{"compound": "US2O9", "space_group": "P-1", "system": "neutral O vacancy (site 4 of 9), 24-atom cell, from the pure elements", "method": "MACE-MPA-0 (machine-learned potential)", "formation energy E_f [eV]": 2.23}
{"compound": "Y8SiSe3S4", "space_group": "R-3m", "system": "neutral S vacancy (site 1 of 2), 32-atom cell, from the pure elements", "method": "HSE06", "remark": "doubtful: it includes the strain energy of another functional's geometry", "formation energy E_f [eV]": 4.32}
{"compound": "monoclinic ordered Cd0.2Zn0.8Te", "space_group": "Cm", "system": "neutral interstitial Te (Te_i), supercell size: 30 atoms, reference: pure elements", "method": "r²SCAN+D4", "remark": "doubtful: it includes the strain energy of another functional's geometry", "formation energy E_f [eV]": 2.29}
{"compound": "rhombohedral VZn3Ga3", "space_group": "R-3m", "system": "neutral Zn-on-vanadium antisite (Zn_V), supercell size: 28 atoms, reference: pure elements", "method": "PBEsol", "formation energy E_f [eV]": 2.62}
{"compound": "monoclinic ordered Hf0.5Ti0.5MoN", "space_group": "Pm", "system": "neutral Ti-on-Hf antisite (Ti_Hf), supercell size: 24 atoms, reference: pure elements", "method": "r2SCAN", "formation energy E_f [eV]": -0.28}
{"compound": "HgGa2S2Se2", "space_group": "P1", "system": "neutral S vacancy (site 2 of 2), 35-atom cell, from the pure elements", "method": "HSE06", "formation energy E_f [eV]": 2.21}
{"compound": "CaPb2Te3", "space_group": "P-3m1", "system": "neutral He interstitial, 24-atom cell, from the pure elements", "method": "r2SCAN", "formation energy E_f [eV]": 0.75}
{"compound": "rhombohedral Sc8ZrN6", "space_group": "R-3", "system": "neutral Zr-on-Sc antisite (Zr_Sc) (3-fold site), supercell size: 30 atoms, reference: pure elements", "method": "PBEsol", "formation energy E_f [eV]": 0.34}
{"compound": "orthorhombic In5AlAs3Sb3", "space_group": "Amm2", "system": "neutral Al-on-Sb antisite (Al_Sb) (6-fold site), supercell size: 24 atoms, reference: pure elements", "method": "PBEsol", "remark": "doubtful", "formation energy E_f [eV]": 0.78}
{"compound": "tetragonal LaCu3Ga4", "space_group": "P4/mmm", "system": "neutral Ga-on-Cu antisite (Ga_Cu) (8-fold site), supercell size: 32 atoms, reference: pure elements", "method": "PBEsol", "remark": "doubtful", "formation energy E_f [eV]": 0.46}
{"compound": "tetragonal barium iron tantalate (Ba2FeTaO6)", "space_group": "P4/mmm", "system": "neutral vacancy on the O sublattice (V_O) (next to 2 Fe), supercell size: 30 atoms, reference: pure elements", "method": "r2SCAN", "remark": "not the ground state", "formation energy E_f [eV]": 3.97}
{"compound": "Ta4NbV3C8", "space_group": "Pmm2", "system": "neutral Ta vacancy (site 2 of 3), 32-atom cell, from the pure elements", "method": "SOGGA", "remark": "doubtful: it includes the strain energy of another functional's geometry", "formation energy E_f [eV]": 5.37}
{"compound": "hexagonal SrMgCu2", "space_group": "P63/mmc", "system": "neutral vacancy on the Sr sublattice (V_Sr), supercell size: 32 atoms, reference: pure elements", "method": "LDA", "remark": "doubtful: it includes the strain energy of another functional's geometry", "formation energy E_f [eV]": 2.79}
{"compound": "orthorhombic MgSe2", "space_group": "Pnnm", "system": "neutral Se-on-Mg antisite (Se_Mg), supercell of 24 atoms, under selenium-rich conditions", "method": "PBEsol", "formation energy E_f [eV]": 1.39}
{"compound": "Hf2PtS3Se3", "system": "neutral vacancy on the S sublattice (V_S) (site 2 of 3) in a sheet, supercell size: 27 atoms, reference: pure elements", "method": "r2SCAN", "formation energy E_f [eV]": 1.96}
{"compound": "trigonal W3SnS7Se", "space_group": "P3m1", "system": "neutral vacancy on the W sublattice (V_W) (site 2 of 3), supercell size: 36 atoms, reference: pure elements", "method": "HSE06", "remark": "doubtful: it includes the strain energy of another functional's geometry", "formation energy E_f [eV]": 5.76}